bare W(110) slab, H2 adsorbed on a full inhibitor layer of 2,2,6,6-tetramethyl-3,5-heptanedione (enol) (bound by Hthd → C11H19O2* + ½ H2; 1.3 per nm²), simulation cell cross-section 1.48 nm² | r2SCAN+rVV10 | shortest adsorbate–surface H–W distance (H of the adsorbate, W of the surface): 3.56 Å | net charge of the adsorbed molecule by Bader charge analysis: -0.02 e